Calculations on the (130) orthorhombic CsErZnTe₃ surface [Cmcm] with r2SCAN yield a γ_surf of 0.27 J/m².